Calculations on Se substituting for S in S (space group P3221) (1 in 27) with PBE yield a lattice constant a of 4.954 Å, a lattice constant c of 4.444 Å, a mean distance from the doped site to its 2 nearest neighbours of 2.234 Å and a change in volume per atom of -0.031 %.

Calculations on a Si-for-Al substitution (Si(Al)) in rhombohedral AlO4ScZn (space group #160) (1 in every 4 substituted) with PBEsol yield a lattice constant a of 3.222 Å, a lattice constant c of 25.31 Å, a mean distance from the doped site to its 5 nearest neighbours of 1.762 Å and a change in volume per atom of 0.417 %.